DFT results

When YAl₂ScO₆ (yttrium aluminum scandium oxide) (P1) is calculated with optB88-vdW, the calculated band-gap energy is 3.96 eV.